Computed values

[r2SCAN] CaMgAg4Ga2 in R-3m: interband imaginary permittivity ε″ at 3 eV = 13, interband imaginary permittivity ε″ at 5 eV = 3.6
[r²SCAN+rVV10] C16H28MnN10O10 in P-1: opposite-spin valence band edge below the VBM = 1.59 eV, energy separation between the spin-up and spin-down conduction band minima = 0.00 eV
[r2SCAN] V3IrPt2 in Imma: magnetization M = 0.02 μ_B/atom
[r²SCAN+SOC] SrAu2GeS4 in I222: spin splitting of the valence band = 21 meV, k-linear spin-splitting coefficient of the valence band = 0.22 eV Å, conduction band spin-splitting energy = 8 meV, spin-splitting strength α in the conduction band = 0.28 eV Å
[r2SCAN] Hf3TiZn8 in P3m1: Fermi-level DOS including spin-orbit effects = 0.34 per eV per atom, binding energy per atom relative to free atoms (SOC included) = 3.16 eV per atom
[r2SCAN] Sc6Ni5Ge in Cmmm: ε1 at 633 nm = 2.5, imaginary permittivity ε″ at 633 nm = 8.5
[r2SCAN] Ti3Ga7 in C2/m: absorption cross section per unit volume of a small sphere in water from 400 to 700 nm = 11 μm²/μm³, absorption cross section per unit volume of a small sphere in water from 700 to 1350 nm = 4.3 μm²/μm³
[r2SCAN] Ca2RhSn2 in C2/m: interband imaginary permittivity ε″ at 3 eV = 7.9, interband imaginary permittivity ε″ at 5 eV = 5.7